Calculated properties

Compound, Space group, Method, Energy of mixing from K2PdH3Cl and K2PdH3Br in the Amm2 structure [meV/atom]
K4Pd2H6BrCl, Imm2, hybrid DFT (HSE06), 0.952